First-principles data

crystal & case & functional & remark & increase in infrared intensity per cell (equivalent single line of the same height) [km/mol] \\
\hline
OH-terminated α-cristobalite SiO$_2$(101) with 4.9 single Si-OH groups per nm² & gain peak (mostly the umbrella of CH3 bonded to C) in the infrared difference spectrum (after less before, reacting groups only, field normal to the surface, 20 cm-1 line width) of the step O-MoCl4* + AlEt3 → O-MoEtCl3* + AlEt2Cl (earlier: MoCl5 binds at O-H and loses Cl as HCl), A$_{cell}$ = 1.6 nm² & r2SCAN+rVV10 & not checked against measurements; the product may have lower forms & 4.5 \\